Calculated properties

r²SCANh run on Ba3AlN3 [P21/c] finished: average volume per atom = 19.6 Å^3/atom
DFT (r2SCAN) run on GaTiO3F [P42/m] finished: average volume per atom = 10.4 Å^3/atom